Crystal; Symmetry; Theory; Remark; Magnetic moment per atom [Bohr magnetons per atom]
monoclinic S6 Ta1 V1; No. 6; r²SCAN; -; 0.00
monoclinic As2 Se3; No. 12; r²SCAN; -; 0.00
hexagonal ordered ScSn0.5Si0.5Se3; No. 193; r2SCAN+rVV10; -; 0.00
trigonal Ga1 Se2 Sn1; No. 156; rev-vdW-DF2; -; 0.00
rhombohedral Fe6 O12 Te1; No. 148; r²SCAN; -; 0.00
triclinic Bi1 Se4 Ta1; No. 2; r2SCAN+rVV10; -; 0.00
triclinic Au1 Ni2; No. 2; r²SCAN; the magnetic order is undecided; 0.51
orthorhombic Ag2 Ca1 S4 W1; No. 29; r²SCAN; -; 0.00